Calculated properties

## CH3CH* + O* → CH2CH* + OH* on Cu(111)
optB88-vdW//rev-vdW-DF2 results
remark: not checked against measurements
reaction energy E_rxn, non-interacting separate adsorbates: -0.42 eV